Calculations on C on O's site next to Si on Hf's site in monoclinic HfO2 (space group P21/c) (on the O site with 4 Hf neighbours at a mean 2.20 Å, net spin 0 μB at charge 0 and 1 μB at charge -1) with r2SCAN (remark: it has rearranged away from the named sites; one charge is never the lowest (negative U); a lower electronic state was found; one vibration describes it poorly; from an extrapolated curve; such barriers missed their lab check, and real ones can be far lower) yield a classical capture barrier from the configuration-coordinate curves (electron capture at charge 0) of 0.05 eV and a Marcus capture barrier (electron capture at charge 0) of 0.00 eV.